Computed values

Task: estimate the r²SCAN result for the (010) surface plane of Mg2CdSe3 (Cc, monoclinic).
Answer: γ_surf 0.46 J/m²

Task: estimate the r²SCAN result for the (101) surface plane of VNiGe (Pnma, orthorhombic).
Answer: E_vac − EF 4.29 eV

Q: What does r²SCAN give for Ta2V3B6 (Cmmm)?
A: The modulus of elasticity in shear is 231 GPa and the E is 548 GPa.

Task: estimate the r2SCAN+rVV10 result for Rb3Li2I5 (Imm2).
Answer: mean atomic volume 37.4 Å^3/atom

Task: estimate the the RPA on formation and cohesion (on r2SCAN's orbitals) result for Zr2CuSi2 (C2/m).
Answer: E_coh (RPA) 5.57 eV per atom

Task: estimate the r²SCAN result for MgTi4Co5 (R-3m).
Answer: bulk modulus 149 GPa

Q: What does r²SCAN give for Gd2CoSn4 (Amm2)?
A: The formation energy is -0.49 eV per atom.

Task: estimate the HSE06 result for Al4HfO8 (C2/m, monoclinic).
Answer: calculated minimum direct band gap 5.53 eV and calculated band gap including spin-orbit coupling 5.52 eV

Task: estimate the PBEsol+DMFT at 600 K with a fixed double counting, paramagnetic result for L12 CoNi3 (Pm-3m).
Answer: paramagnetic DMFT band gap 0.0 eV, DMFT mass enhancement 1/Z 2.57, γ per formula unit (DMFT) 91.8 mJ/(mol K²), maximum instantaneous local moment along a single axis (DMFT) 1.77 Bohr magnetons and maximum persistent local magnetic moment along one axis in the paramagnetic state (DMFT) 1.33 Bohr magnetons

Q: What does r2SCAN+rVV10 give for the (001) surface plane of sulfur hexafluoride (SF6) (C2/m, monoclinic)?
A: The γ_surf is 0.14 J/m².

Q: What does r²SCAN give for Ti3CN2 (P-3m1, trigonal)?
A: The bulk modulus is 285 GPa.

Task: estimate the r²SCAN result for the (501) surface of Zr4Co4Si7 (I4/mmm) (no spin).
Answer: γ_surf 2.26 J/m²

Q: What does r2SCAN, by a search for non-collinear orders give for orthorhombic yttrium chromite?
A: The net moment μ_net with unconstrained spin directions is 0.00 μB per formula unit.

Q: What does r2SCAN+rVV10 give for TeSe (P3121, trigonal)?
A: The mass density is 5.66 g/cm³, the energy relative to competing phases is 0 meV/atom and the cohesive energy of the solid is 2.62 eV per atom.

Task: estimate the r2SCAN+rVV10 result for barium hexafluorostannate (BaSnF6) (R-3m, rhombohedral).
Answer: modulus of elasticity in shear 28 GPa and E 72 GPa

Task: estimate the r²SCAN result for the (120) surface plane of ZrCrMn (Pm, monoclinic).
Answer: γ_surf 2.07 J/m²

Task: estimate the r2SCAN+rVV10 result for Ca4NH5 (R-3m, rhombohedral).
Answer: mean atomic volume 13.1 Å^3/atom

Task: estimate the r2SCAN+rVV10 result for SnTaS2 (P63/mmc, hexagonal).
Answer: bulk modulus 84 GPa

Task: estimate the r²SCAN result for the (10-1) surface plane of La2B4O9 (P-1, triclinic).
Answer: γ_surf 0.78 J/m²

Task: estimate the diffusion Monte Carlo on cohesion (with LDA's fixed nodes) result for Na4B2O5 (C2/c, monoclinic).
Answer: E_coh (DMC) 5.07 eV per atom

Task: estimate the r2SCAN, with a core hole result for B1 titanium carbide (element: C).
Answer: mean EB(C 1s) with the core hole included 281.37 eV and ΔEB of C 1s (max − min over sites) 0.00 eV

Task: estimate the r²SCAN result for the (01-18) surface of Fe6CoGe (R3m).
Answer: γ_surf 2.21 J/m²

Q: What does r2SCAN+rVV10 give for K4NaCl5 (R-3m, rhombohedral)?
A: The mass density is 2.08 g/cm³, the energy relative to competing phases is 12 meV/atom and the cohesive energy of the solid is 3.39 eV per atom.

Q: What does r²SCAN give for IrSbTe (P213)?
A: The mean atomic volume is 22.3 Å^3/atom.